First-principles data

* BaZn₂ in Fd3̄m: r2SCAN+rVV10 formation enthalpy -0.09 eV/atom
* La3PbC in Pm-3m: r2SCAN meta-GGA theoretical E_gap 0.00 eV
* potassium sodium hexafluorosilicate (KNaSiF₆) in P312: r2SCAN meta-GGA energy relative to competing phases 23 meV atom⁻¹
* Lu(OH)₂Cl in P2₁/m: HSE06 hybrid DFT theoretical E_gap 6.38 eV
* Ca₄SbAsO in I4mm: r2SCAN meta-GGA (remark: without LO-TO splitting) top zone-centre optical mode 378 1/cm
* CsLi2BaCl5 in P4/mmm: r2SCAN meta-GGA electronic dielectric constant 2.75
* MgGa₂Te₄ in I4̄: HSE06 hybrid DFT theoretical E_gap 2.04 eV
* ThZnSbP in P3m1: HSE06, of the electrons alone, at long wavelengths refractive index anisotropy (Δn) 0.392, index of refraction 3.660